- Mg5Cd2Se7 (space group Immm): MS2 computed band gap 0.69 eV
- CdPb3Se4 (space group Pm-3m): DFT-PBE computed band gap 0.00 eV
- Ti4S4TeSe3 (space group P3m1, no. 156), two-dimensional crystal, 2-layer slab: RPBE computed band gap 0.00 eV
- Fe3Sn, (0001) surface slab, thickness ~8 Å, Ga replacing the outermost Sn atoms: DFT-r2SCAN computed band gap 0.00 eV
- ZrSnSi2O8 (space group Immm, no. 71): HSE06@PBE computed band gap 4.02 eV
- CsAgF3 (space group I4/mcm, no. 140): WC computed band gap 0.00 eV
- Al2AsSb (11-20) (space group R3m, no. 160), slab thickness = 6.3 Å: DFT-HSE06 computed band gap 0.67 eV
- LaNiZnSi (100) (space group Cmmm, no. 65), slab thickness = 10.4 Å: DFT-r2SCAN computed band gap 0.00 eV
- HfZrPt2Se8 (space group C2/m, no. 12): optB88-vdW computed band gap 0.15 eV
- HfTiO4 (space group I41md, no. 109): PBE0 computed band gap 4.63 eV; vs experiment: HfTiO4 (orthorhombic, Pbcn): optical gap 3.42 eV (film, annealed, indirect allowed transition, XPS Hf:Ti 0.38:0.62, optical absorption)
- TaTiSi2 (010) (space group Pmc21, no. 26), slab thickness = 10.0 Å: DFT-PBEsol computed band gap 0.00 eV
- MoW2O9 (space group Cmmm, no. 65): r²SCAN+rVV10 computed band gap 0.56 eV
- Sn4SSe2Te (space group Pmmm, no. 47): DFT-HSE06 (remark: doubtful: the step to a band edge, which was taken from another method's bands, may not hold here) computed band gap 0.00 eV
- AgCu2Cl3 (100) (space group I-4m2, no. 119), slab thickness = 5.7 Å: DFT-HSE06 computed band gap 2.71 eV
- BiSbSe3 (space group R3m, no. 160), two-dimensional crystal, 3-layer slab: r²SCAN+D3(BJ) computed band gap 0.41 eV
- Na2TiMoO6 (space group R3, no. 146): rSCAN computed band gap 2.34 eV
- Na2MgCl4 (space group Pbam), (100) surface, 17.2 Å film: HSE06@PBE computed band gap 5.23 eV
- zinc-blende BP (110), slab thickness = 11.2 Å: DFT-PBE computed band gap 0.23 eV; vs experiment: bulk BP (F-43m): band gap 2.02 eV
- thortveitite-type Sc2Si2O7 (110), slab thickness = 15.2 Å: DFT-HSE06 computed band gap 6.13 eV
- MgHgZn2S4 (11-20) (space group P3m1, no. 156), slab thickness = 7.8 Å: HSE06@PBE computed band gap 2.98 eV
- MgSn2O3 (space group P21/m, no. 11): PBE0@PBE computed band gap 2.53 eV
- MgSnSe2 (space group P4/mmm): DFT (LDA) computed band gap 0.00 eV
- Cs5ClBr4 (100) (space group I4/m, no. 87), slab thickness = 22.6 Å: DFT-PBE computed band gap 4.34 eV
- HfSi, (100) film, about 10 Å thick, with Pt for the outermost Hf: HSE03 computed band gap 0.00 eV